Formula & Symmetry & System & Theory & Remark & Result \\
\hline
Ca2Nb3O8 & C2/m & neutral Nb vacancy (site 2 of 2), 26-atom cell & r²SCAN & doubtful: a missing or small moment may come from starting with too little spin, or none & density of states N(E) averaged over approximately EF ± 0.4 eV 0.098 states/eV per atom \\
Mg2SeTe & I-42d & (110) surface, 17.5 Å film & GGA-PBEsol & - & valence band maximum below the vacuum level 6.0 eV \\